Simulation summary

compound; system; functional; remark; atoms-in-molecules (AIM) charge on Ir in the ground state [e]; q_Bader(Ir) with the core hole (hole charge included) [e]
p(2×2)-O/Ir(111) (0.25 ML, fcc hollow); "surface Ir atom (bonded to O and 9 Ir, and to Ru of the adsorbate; 1.2 Å below the adsorbate-free surface's top heavy atom) beside the adsorbed product of the step Ru(EtCp)2 → Ru(EtCp)* + EtCp*, coverage 0.98 per nm²"; r2SCAN on r2SCAN+rVV10 geometries; the product may have lower forms; 0.15; -0.02